[r2SCAN+U] titanium vanadium oxide (Ti3V2O9) [C2/c, No. 15]: magnetization M = 0.0 μB/atom
[DFT-r2SCAN] antifluorite sodium oxide: magnetization M = 0.0 μB/atom